| formula | space group | system | functional | formation energy [eV/atom] |
|---|---|---|---|---|
| trigonal Ag<sub>2</sub>AlGaO<sub>4</sub> | P-3m1 | 3 + 3 superlattice | PBEsol | -1.65 |
| TiCo2As2 | P-3m1 | - | RPA@r2SCAN | -0.39 |